Relaxed structures from a DFT study of N on O's site next to N on O's site in HfZrO4 (Pc); polar orthorhombic phase, Hf and Zr in alternate (001) planes, on the O site with 1 Hf and 2 Zr at a mean 2.11 Å and the O site with 1 Hf and 2 Zr at a mean 2.11 Å

They can include metastable forms, forms that only their symmetry keeps from distorting, and reference structures, such as a clean host or a free molecule. Many lattices were held, and may come from another functional. Learned potentials proposed many of the starting structures, and made any amorphous part.

A supercell with the defect (24 Hf, 2 N, 94 O and 24 Zr atoms, charge +1, net moment 1 μB), relaxed in HSE06:
144
Lattice="-5.2731 -10.1022 5.0861 -5.25 5.0511 -10.1482 5.2808 -5.0511 -10.1641" pbc="T T T"
Zr -0.138 -1.206 -17.764
O -1.389 -4.817 -16.51
O -1.387 0.173 -16.483
O -0.708 -2.215 -15.952
Hf -2.539 -6.163 -15.353
Hf 0.181 -3.898 -15.211
Hf -2.428 -1.177 -15.226
O -3.827 -5.097 -14.014
O -1.186 -5.066 -13.965
O -3.805 -0.175 -13.962
O -1.178 0.159 -13.955
N -2.813 -7.381 -13.595
N -4.126 -7.713 -13.487
O -1.887 -2.231 -13.461
O 0.708 -2.904 -13.41
O -4.551 -2.826 -13.418
Zr -5.43 -6.151 -12.676
Zr -2.769 -3.862 -12.677
Zr 2.516 -3.862 -12.679
Zr -0.129 -1.189 -12.683
Zr -2.771 1.18 -12.683
Zr -0.03 -6.173 -12.615
Zr -2.743 -9.15 -12.548
O -4.052 -10.344 -11.365
O -4.01 -5.247 -11.41
O 1.26 -5.209 -11.389
O -1.373 -4.876 -11.414
O 3.883 -4.865 -11.41
O -4.032 -0.178 -11.4
O -1.397 0.175 -11.411
O -1.354 -10.02 -11.323
O -0.773 -7.312 -10.999
O -5.957 -7.251 -10.896
O -3.337 -2.858 -10.873
O 1.928 -2.843 -10.877
O -5.97 -2.186 -10.866
O -0.711 -2.193 -10.872
O -3.344 2.199 -10.871
O -3.313 -7.985 -10.759
Hf -2.437 -11.346 -10.088
Hf -5.073 -8.92 -10.117
Hf 0.19 -8.937 -10.143
Hf -2.441 -6.251 -10.144
Hf 2.847 -6.221 -10.148
Hf -5.063 -3.862 -10.135
Hf 0.199 -3.838 -10.12
Hf -2.441 -1.172 -10.139
Hf -5.07 1.174 -10.138
O -3.817 -10.306 -8.861
O -1.169 -9.941 -8.856
O -3.809 -5.233 -8.888
O 1.477 -5.21 -8.888
O -6.437 -4.881 -8.882
O -1.17 -4.884 -8.895
O 4.124 -4.83 -8.882
O -3.817 -0.186 -8.871
O -6.448 0.18 -8.888
O -1.186 0.181 -8.89
O 0.719 -7.889 -8.395
O -7.178 -7.243 -8.353
O -1.901 -7.237 -8.359
O 3.356 -7.211 -8.374
O -7.18 -2.176 -8.36
O -1.906 -2.193 -8.355
O -1.911 -12.293 -8.327
O -4.563 -7.936 -8.314
O -4.555 -2.867 -8.34
O 0.747 -2.853 -8.348
O -4.554 2.164 -8.334
Zr -0.124 -11.309 -7.608
Zr -2.769 -8.92 -7.606
Zr 2.482 -8.886 -7.639
Zr -5.41 -6.242 -7.592
Zr -0.14 -6.219 -7.603
Zr -8.042 -3.87 -7.632
Zr -2.783 -3.866 -7.605
Zr 2.511 -3.863 -7.604
Zr -5.421 -1.183 -7.596
Zr -0.145 -1.177 -7.609
Zr -2.784 1.179 -7.593
O 1.211 -10.235 -6.37
O -4.032 -10.288 -6.325
O -1.403 -9.917 -6.32
O -9.304 -5.23 -6.327
O -4.047 -5.229 -6.33
O 1.23 -5.213 -6.339
O -6.685 -4.87 -6.314
O -1.412 -4.851 -6.339
O -4.056 -0.197 -6.307
O -1.413 0.158 -6.338
O -8.687 -2.804 -5.951
O -0.724 -12.311 -5.818
O -3.348 -7.901 -5.794
O 1.891 -7.87 -5.844
O -5.989 -7.252 -5.779
O -0.731 -7.211 -5.803
O -3.381 -2.849 -5.789
O 1.927 -2.847 -5.805
O -6.062 -2.198 -5.779
O -0.722 -2.199 -5.79
O -3.364 2.158 -5.762
Hf 0.213 -13.986 -5.114
Hf -2.435 -11.271 -5.073
Hf -5.075 -8.935 -5.077
Hf 0.168 -8.873 -5.073
Hf -7.711 -6.242 -5.056
Hf -2.462 -6.208 -5.072
Hf -5.114 -3.865 -5.077
Hf 0.187 -3.871 -5.075
Hf -2.451 -1.184 -5.07
O -3.82 -10.292 -3.806
O -1.214 -9.883 -3.808
O -9.117 -5.268 -3.794
O -3.843 -5.206 -3.806
O -6.465 -4.876 -3.764
O -1.203 -4.856 -3.819
O -3.8 -0.173 -3.784
O -1.185 0.168 -3.808
O -1.817 -12.306 -3.291
O -4.562 -7.932 -3.28
O -1.941 -7.208 -3.273
O 0.7 -2.875 -3.271
O -4.685 -2.843 -3.28
O -1.96 -2.177 -3.259
O -7.205 -7.223 -3.239
Zr -2.793 -8.9 -2.536
Zr -5.401 -6.272 -2.508
Zr -0.163 -6.214 -2.534
Zr -2.806 -3.866 -2.529
Zr -0.153 -1.199 -2.536
O -4.031 -10.29 -1.259
O -1.4 -9.9 -1.251
O -1.43 -4.849 -1.262
O -4.048 -5.221 -1.25
O -3.363 -7.895 -0.742
O -6.005 -7.31 -0.722
O -3.394 -2.807 -0.75
O -0.724 -2.197 -0.715
Hf -2.441 -11.284 0.009
Hf -5.081 -8.954 0.002
Hf -2.45 -6.229 0.002
O -3.827 -10.299 1.265
O -3.822 -5.213 1.26
O -4.566 -7.919 1.749
